B2 adsorbed on Si-terminated TaSi2(10-12) by rev-vdW-DF2 -> nearest surface Si distance from adsorbate B 1.86 Å, nearest surface Ta distance from adsorbate B 2.33 Å, internal B-B bond length of the adsorbate 1.58 Å
B2 adsorbed on Si-terminated tetragonal MoSi2(112) by rev-vdW-DF2 -> nearest surface Si distance from adsorbate B 1.92 Å, nearest surface Mo distance from adsorbate B 2.34 Å, internal B-B bond length of the adsorbate 1.58 Å
BO adsorbed on Si-terminated t-WSi₂(112) by rev-vdW-DF2 -> nearest surface Si distance from adsorbate B 2.06 Å, nearest surface W distance from adsorbate B 2.17 Å, nearest surface Si distance from adsorbate O 1.76 Å, B–O bond distance in the adsorbate 1.35 Å
B2 adsorbate on the silicon-terminated (111) face of TiSi₂ in the C54 structure by rev-vdW-DF2 -> nearest surface Si distance from adsorbate B 1.98 Å, nearest surface Ti distance from adsorbate B 2.29 Å, internal B-B bond length of the adsorbate 1.67 Å